Computed values

Task: estimate the r2SCAN result for the Hf2NiP(1 0 -1) surface (space group #11) (no spin).
Answer: E_surf 1.90 J/m^2